Compound; Symmetry; Case; Theory; Remark; ⁹¹Zr isotropic hyperfine coupling constant [MHz]
monoclinic ZrO₂; P2₁/c; Cl-vacancy pair (Cl_{O}–V_{O}), charge -2, spin 1/2, on the O site with 4 Zr at a mean 2.21 Å and the O site with 3 Zr at a mean 2.09 Å, about C1 symmetry, nucleus: Zr with 5 O at 2.13 to 2.45 Å and 1 Cl at 2.41 Å, 3.19 Å from the atom with the most spin; r2SCAN on HSE06 geometries; "hardly checked against measurements for such a metal; much of the isotropic part may be the PAW potential's error; the isotropic part is numerically unsure by about 3 MHz; the orbital term is left out, and may be large; the isotropic part lacks core polarization; in a test radical the isotropic part was over 25% off the all-electron value"; -7.01